PBEsol run on Sm3NiSi2 (Pnma) (remark: 4f moments left out) finished: net moment = 0.00 μB/atom
r2SCAN+U run on KGdCuO₃ (No. 71) finished: net moment = 0.00 μB/atom
r2SCAN+rVV10 run on SrCaTi2Ge2O10 (P21) finished: net moment = 0.00 μB/atom
r2SCAN run on Cu₂SiS₃ (No. 36) finished: net moment = 0.00 μB/atom